Simulation summary

Q: What does PBE give for TiSiO4 (Cmmm)?
A: The hole mass (harmonic mean over directions) is 1.949 m_e.

Q: What does LDA give for SiH (P-3m1) (-3% biaxial strain in the (0001) plane)?
A: The hole mass (harmonic mean over directions) is 0.288 m_e, the energy relative to the unstrained cell is 13.78 meV/atom and the mean in-plane stress, positive in tension is -4.791 GPa.

Q: What does PBEsol+D3(BJ) give for InGaSe2 (P-6m2) (-1.6% biaxial strain in the (0001) plane)?
A: The hole mass (harmonic mean over directions) is 0.258 m_e.

Task: estimate the LAK result for Cd$_5$MgS$_5$Se (No. 156).
Answer: hole mass (harmonic mean over directions) 0.525 m_e

Task: estimate the vdW-DF-cx result for Hf$_3$S$_4$Se$_2$ (No. 156).
Answer: hole mass (harmonic mean over directions) 0.303 m_e

Task: estimate the PBEsol result for calcium titanium oxide (No. 160).
Answer: hole mass (harmonic mean over directions) 1.199 m_e

Q: What does PBEsol give for silicon dioxide (No. 15) (uniaxial strain ∥ [010]: -1.5%) (remark: doubtful)?
A: The hole mass (harmonic mean over directions) is 2.793 m_e.

Task: estimate the PBE result for La2PbS4 (I-42d) (-2.4% biaxial strain in the (110) plane).
Answer: hole mass (harmonic mean over directions) 0.791 m_e

Task: estimate the PBEsol+D3 result for Zn2SSe (P3m1) (+1.5% biaxial strain in the (0001) plane).
Answer: hole mass (harmonic mean over directions) 0.336 m_e

Task: estimate the PBEsol result for LiAlSe2 (R3m).
Answer: hole mass (harmonic mean over directions) 0.629 m_e

Q: What does SCAN give for ordered CdScIn$_{0.5}$Ga$_{0.5}$O$_4$ (No. 12) (-3% (010) biaxial strain) (remark: doubtful)?
A: The hole mass (harmonic mean over directions) is 1.406 m_e.

Q: What does PBE give for B$_2$O$_6$ScY (No. 148) (+2% (0001) biaxial strain)?
A: The hole mass (harmonic mean over directions) is 1.721 m_e, the energy relative to the unstrained cell is 7.594 meV/atom and the mean in-plane stress, positive in tension is 5.619 GPa.

Task: estimate the optB88-vdW result for WMoSe2Te2 (P3m1).
Answer: hole mass (harmonic mean over directions) 0.937 m_e

Task: estimate the GLLB-SC result for ordered SnS$_{1.25}$Se$_{0.75}$ (No. 156) ((0001) in-plane biaxial strain of +3%, no out-of-plane cell relaxation).
Answer: hole mass (harmonic mean over directions) 0.715 m_e

Task: estimate the PBE+U result for ordered Hf$_{0.5}$Zr$_{0.25}$Ti$_{0.25}$Se$_2$ (No. 82).
Answer: hole mass (harmonic mean over directions) 0.409 m_e

Task: estimate the PBE+D3 result for O$_2$PbSn (No. 99).
Answer: hole mass (harmonic mean over directions) 2.037 m_e